Simulation summary

trigonal Au1 Cu1 Sb2 (P-3m1, trigonal) by PBE → atomic volume 23 Å³/atom
tetragonal C1 N1 Ti1 Zr1 (P4/mmm, tetragonal) by PBEsol → atomic volume 11 Å³/atom
trigonal ordered Mg0.5Hg1.5SO (P3m1, trigonal) by r2SCAN+D4 → atomic volume 20 Å³/atom
orthorhombic Ag1 Zn3 (Imm2, orthorhombic) by PET-MAD-S 1.6 (machine-learned potential) → atomic volume 15 Å³/atom